At the PBEsol level, Al2PSb (R3m) (-2.4% biaxial strain in the (11-20) plane, other dimensions held) shows a lowest optical phonon frequency at Γ (imaginary shown as negative) of 57.83 cm^-1.
According to optB88-vdW, titanium arsenide (TiAs) (Fm-3m) ((001) in-plane biaxial strain of -1.5%) has a lowest optical phonon frequency at Γ (imaginary shown as negative) of 244.5 cm^-1.
At the MACE-MPA-0+D3(BJ) (machine-learned potential) level, TlInP2 (R3m) ((11-20) in-plane biaxial strain of +1%) shows a lowest optical phonon frequency at Γ (imaginary shown as negative) of 43.02 cm^-1.
According to PBEsol, wurtzite tin carbide (P6_3mc) has a lowest optical phonon frequency at Γ (imaginary shown as negative) of 97.63 cm^-1.
At the PBEsol level, LiCaGa (P-6m2) (on the lattice of LiCaSn) shows a lowest optical phonon frequency at Γ (imaginary shown as negative) of 44.99 cm^-1.
At the PBE level, zinc silicon nitride (ZnSiN2) (R3m) ((0001) in-plane biaxial strain of +0.5%) shows a lowest optical phonon frequency at Γ (imaginary shown as negative) of 165.9 cm^-1.
According to MACE-MPA-0 (machine-learned potential), TiNi3GeSi3 (Pm) has a lowest optical phonon frequency at Γ (imaginary shown as negative) of 77.96 cm^-1.
According to PET-OMat-S (machine-learned potential), Ba2NbTiO6 (P4/mmm) ([100], [001] shear strain component = +4.5%) has a lowest optical phonon frequency at Γ (imaginary shown as negative) of -76.65 cm^-1.
At the PET-MAD-S 1.6 (machine-learned potential) level, beta-magnesium arsenide shows a lowest optical phonon frequency at Γ (imaginary shown as negative) of 115.3 cm^-1.
At the LDA level, wurtzite silicon carbide shows a lowest optical phonon frequency at Γ (imaginary shown as negative) of 260.2 cm^-1.
At the r²SCAN+SOC level, In4P2AsSb (R3m) shows a lowest optical phonon frequency at Γ (imaginary shown as negative) of 32.43 cm^-1.
According to PBE+D3, ordered Mg0.5Zn0.5O (Cmmm) ((001) in-plane biaxial strain of +0.8%) has a lowest optical phonon frequency at Γ (imaginary shown as negative) of 66.06 cm^-1.
At the MACE-MPA-0+D3(BJ) (machine-learned potential) level, rutile SnO2 (P42/mnm) (+1.5% shear strain between [100] and [001]) shows a lowest optical phonon frequency at Γ (imaginary shown as negative) of 99.09 cm^-1.
At the PBEsol level, grattarolaite (Fe3PO7) (R3m) ((0001) in-plane biaxial strain of -0.75%) (remark: not the ground state) shows a lowest optical phonon frequency at Γ (imaginary shown as negative) of 38.86 cm^-1.
At the PET-MAD-S 1.6 (machine-learned potential) level, HgTiNSb (P3m1) (remark: doubtful: it relaxed to a cell whose proportions differ from the given one's by over 8%) shows a lowest optical phonon frequency at Γ (imaginary shown as negative) of 33.90 cm^-1.
At the PBE level, indium nitride (InN) shows a lowest optical phonon frequency at Γ (imaginary shown as negative) of 84.14 cm^-1.